Computed values

ordered PdNiSi0.5Ge1.5 (space group Pm) (biaxially strained by +3% in the (001) plane) was studied in r2SCAN, where its density of electronic states g(E) within roughly 0.2 eV on either side of the Fermi level equals 0.281 states/eV per atom.

ordered GaP0.2Sb0.8 (space group P4/mmm) was studied in r2SCAN (remark: doubtful), where its density of electronic states g(E) within roughly 0.2 eV on either side of the Fermi level equals 0.451 states/eV per atom.

Within r2SCAN, AgAlCu (space group I4mm) (P = 16 GPa) is found to have a density of electronic states g(E) within roughly 0.2 eV on either side of the Fermi level of 0.195 states/eV per atom and a mean Fermi velocity ⟨vF⟩ of 11.67 10⁵ m/s.

CInV2 (space group P63/mmc) was studied in PW91, where its density of electronic states g(E) within roughly 0.2 eV on either side of the Fermi level equals 0.683 states/eV per atom.

Within LDA, Ba2BiNbO6 (space group P4/mmm) is found to have a density of electronic states g(E) within roughly 0.2 eV on either side of the Fermi level of 0.124 states/eV per atom.

Within r2SCAN, Bi2Sb2P3Br3 (space group Cm) (on the lattice of Bi2Sb2P3I3) is found to have a density of electronic states g(E) within roughly 0.2 eV on either side of the Fermi level of 0.288 states/eV per atom.

HfN3NbZr (space group I4mm) was studied in PBE, where its density of electronic states g(E) within roughly 0.2 eV on either side of the Fermi level equals 0.351 states/eV per atom.

MnVCS (space group P3m1) was studied in PBE, where its density of electronic states g(E) within roughly 0.2 eV on either side of the Fermi level equals 0.664 states/eV per atom, its spin polarisation near the Fermi level equals 6.68 % and its maximum atom-resolved spin moment equals 2.155 Bohr magnetons.

Within PBEsol, N2TaV (space group P-6m2) (biaxially strained by +1% in the (0001) plane) is found to have a density of electronic states g(E) within roughly 0.2 eV on either side of the Fermi level of 0.111 states/eV per atom, an E_strain of 4.517 meV per atom and an average in-plane stress (σxx + σyy)/2 (tensile > 0) of 7.617 GPa.

Within WC, GaPTa (space group P-62m) (+1.5% [0001] uniaxial strain) is found to have a density of electronic states g(E) within roughly 0.2 eV on either side of the Fermi level of 0.484 states/eV per atom.

Within LDA, LaScSn (space group I4/mmm) is found to have a density of electronic states g(E) within roughly 0.2 eV on either side of the Fermi level of 1.528 states/eV per atom.

Au3InSb (space group P2/m) was studied in PBE, where its density of electronic states g(E) within roughly 0.2 eV on either side of the Fermi level equals 0.360 states/eV per atom.

Ge3NbSi3W2 (space group I4mm) (biaxially strained by +1% in the (100) plane) was studied in PBEsol, where its density of electronic states g(E) within roughly 0.2 eV on either side of the Fermi level equals 0.254 states/eV per atom and its average in-plane stress (σxx + σyy)/2 (tensile > 0) equals 3.391 GPa.

CoMn3Si4 (space group R3) was studied in PBE, where its density of electronic states g(E) within roughly 0.2 eV on either side of the Fermi level equals 0.641 states/eV per atom, its spin polarisation near the Fermi level equals -24.81 % and its maximum atom-resolved spin moment equals 0.673 Bohr magnetons.

As2CoMn (space group Pmn21) (P = 4 GPa) was studied in PBE, where its density of electronic states g(E) within roughly 0.2 eV on either side of the Fermi level equals 0.792 states/eV per atom, its spin polarisation near the Fermi level equals -66.03 % and its maximum atom-resolved spin moment equals 1.304 Bohr magnetons.

Within PBE, Al3Cu3Ir2 (space group P-6m2) (P = 8 GPa) is found to have a density of electronic states g(E) within roughly 0.2 eV on either side of the Fermi level of 0.399 states/eV per atom.